transition-state theory on rev-vdW-DF2//r2SCAN+rVV10 predicts that the reaction Ru(tmm)(CO)3 → C7H5O3Ru* + H* (by C-H scission; Ru(tmm)(CO)3 = tricarbonyl(trimethylenemethane)ruthenium) at a full inhibitor layer of benzoic acid (bound by PhCOOH → C7H5O2* + ½ H2; 1.9 per nm²) on bare Ru(0001) (1.57 nm² cell, gas at 10 Pa) (remark: not checked against measurements; the inhibitors move aside, over an unknown barrier; with estimated vibrations) has a common logarithm of the forward reaction rate coefficient (per second, from the adsorbed state) at 250 °C of -5.1.

rev-vdW-DF2//r2SCAN+rVV10 gives bis(ethylcyclopentadienyl)ruthenium adsorbed on a full inhibitor layer of aniline (bound by aniline → aniline*; 3.3 per nm²) on HfO₂ (amorphous, 6.7 surface F per nm²) (1.19 nm² surface unit cell) (remark: not checked against measurements; one patch of a glass that a learned potential made; the slab has a lower form) a molecular adsorption energy, E(surface + molecule) − E(surface) − E(molecule) of -0.75 eV.

transition-state theory on rev-vdW-DF2//r2SCAN+rVV10 predicts that Mo(C6H6)2 adsorbed on O-terminated TiN(111) with 1 ML O on the sites of the next N layer and H on 1/3 of the O atoms (lateral cell area 0.93 nm², under 10 Pa of gas) (remark: not checked against measurements; a structure isn't fully relaxed) has a common logarithm of the fraction of sites occupied by the intact molecule at equilibrium at 250 °C, disregarding reactions of -5.1.

transition-state theory on r2SCAN+rVV10 predicts that tricarbonyl(trimethylenemethane)ruthenium adsorbed on a full inhibitor layer of (dimethylamino)trimethylsilane (bound by SiMe3(NMe2) → SiC5H14N* + ½ H2; 1.9 per nm²), less one molecule per cell, on bare Cu(110) slab (1.08 nm² surface unit cell) (remark: not checked against measurements; with estimated vibrations) has an Arrhenius desorption activation energy of the intact molecule at 250 °C of 2.24 eV, a log10 of the prefactor of molecular desorption in s⁻¹ at 250 °C of 18.1, a common logarithm of k_des in s⁻¹ for the molecularly adsorbed species leaving intact at 150 °C of -8.6, a common logarithm of k_des in s⁻¹ for the molecularly adsorbed species leaving intact at 250 °C of -3.5 and a common logarithm of k_des in s⁻¹ for the molecularly adsorbed species leaving intact at 350 °C of 0.0.

transition-state theory on HSE06-D3(BJ)//r2SCAN+rVV10 gives trihydrido(trimethylamine)aluminium adsorbed on amorphous SiO2 with 4.1 OH per nm² (1.45 nm² cell, gas at 10 Pa) (remark: not checked against measurements; one patch of a glass that a learned potential made; the slab has a lower form) a common logarithm of the fraction of sites occupied by the intact molecule at equilibrium at 250 °C, disregarding reactions of -1.3.

transition-state theory on rev-vdW-DF2//r2SCAN+rVV10 predicts that the reaction [C4H9S]* + Ru(EtCp)2 → EtCp* + [C4H9S]Ru(EtCp) (Ru(EtCp)2 = bis(ethylcyclopentadienyl)ruthenium) at a full inhibitor layer of butanethiol (bound by BuSH → C4H9S* + ½ H2; 5.3 per nm²) on 0.50 ML O/W(110) in the (2×1) phase (3-fold hollow sites) (lateral cell area 1.70 nm², under 10 Pa of gas) (remark: not checked against measurements; an inhibitor lifts off the surface, over an unknown barrier; from a constrained structure, not a true saddle; with estimated vibrations) has a common logarithm of the forward reaction rate coefficient (per second, from the adsorbed state) at 250 °C of -48.9.